ion-pair production in the gas phase (e + FeH(CO)$_{4}$ → CO⁺ + FeH(CO)$_{3}$⁻ + e) | B2GP-PLYP-D3(BJ)//ωB97X-D3(BJ) (remark: not checked against measurements; the double hybrid and the other functionals disagree; a ground state's spin is unsure; spin-contaminated) | thermochemical threshold energy at 0 K: 15.27 eV
bixbyite indium(III) oxide, diffusion of interstitial Br, path: the lowest for long-range travel, charge +1 | HSE06 (remark: a rival form or path lies close; not checked against measurements) | lowest principal value of the saddle's elastic dipole less the ground state's orientation average (positive if it expands the crystal): -4.8 eV | middle principal value of the saddle's elastic dipole less the ground state's orientation average (positive if it expands the crystal): -1.1 eV | highest principal value of the saddle's elastic dipole less the ground state's orientation average (positive if it expands the crystal): 8.1 eV
S_ad on free-standing ML 2H-WSe$_{2}$ | r2SCAN+rVV10 (remark: the same atoms are lower as another defect; not checked against measurements) | binding energy of the free neutral atom to the sheet (positive if bound): 1.63 eV
wurtzite Al$_{0.67}$Sc$_{0.33}$N carrying Be on the cation sublattice at 2.08% site occupancy and O on the anion sublattice at 2.08% site occupancy, stress-free, one quasi-random Al31Sc16BeN47O cell, lowest unconstrained path found for polarization reversal in 48 formula units | HSE06 on r2SCAN+rVV10 geometries | theoretical band gap (at the transition state): 3.99 eV